First-principles data

## TaWCN (space group Pmm2)
SevenNet-l3i5 (machine-learned potential) results
remark: without LO-TO splitting
top zone-centre optical mode: 593 cm-1

## L10 FePd
EAM (force field) results
remark: without LO-TO splitting
top zone-centre optical mode: 243 cm-1